{"compound": "cubic intermetallic YNi₄In(100) slab", "space_group": "F4̄3m, #216", "system": "terminated by half a layer of Y, with 2 Ni beneath", "method": "DFT (r2SCAN)", "azimuthally averaged tensile surface stress [N/m]": 2.4}
{"compound": "orthorhombic intermetallic Mg₅TiZn₆(001) slab", "space_group": "Cmmm, #65", "system": "terminated by half a layer of Mg, with 3 Zn beneath", "method": "DFT (r2SCAN)", "azimuthally averaged tensile surface stress [N/m]": 1.6}
{"compound": "filled skutterudite UFe₄P₁₂(110) slab", "system": "terminated by half a layer of Fe₂P₂, with 2 P beneath", "method": "DFT (r2SCAN)", "azimuthally averaged tensile surface stress [N/m]": -0.7}
{"compound": "cubic intermetallic Nb₃Ir(111) slab", "space_group": "Pm3̄n, #223", "system": "terminated by half a layer of Ir, with 3 Nb beneath", "method": "DFT (r2SCAN)", "azimuthally averaged tensile surface stress [N/m]": 3.1}